Calculated properties

LDA gives a sheet of ScAgP2Se6 (space group P-31c) (1 layer) an electron affinity of 4.09 eV.
TASK predicts that the (11-20) trigonal CsKCd2Sb2 surface (space group P-3m1) (9.6 Å film) has an electron affinity of 1.84 eV.
LDA gives the (1 1 0) monoclinic Mg2HfO4 surface (space group C2/m) (12.6 Å film) an electron affinity of 2.80 eV.
HISS+SOC gives the (100) surface of SrAgTaS4 (space group P21/m) (11.8 Å film) an electron affinity of 3.78 eV.
PBEsol+D3 gives the (11-20) rhombohedral MgCd4Te5 surface (space group R3m) (9.2 Å film) an electron affinity of 3.64 eV.
AM05 predicts that the (0 1 0) orthorhombic In4GaP4As surface (space group Imm2) (8.2 Å film) has an electron affinity of 3.82 eV.
rVV10 predicts that an atomically thin sheet of monoclinic WMo2S4Te2 (space group Cm) (2 layers) has an electron affinity of 4.05 eV.
HSE12 gives the (10-10) rhombohedral Li4BaBi2 surface (space group R-3m) (7.0 Å film) (remark: doubtful: the cells may differ in a second way, such as a distortion that only some of them made, so their differences needn't come from the stated change) an electron affinity of 2.80 eV.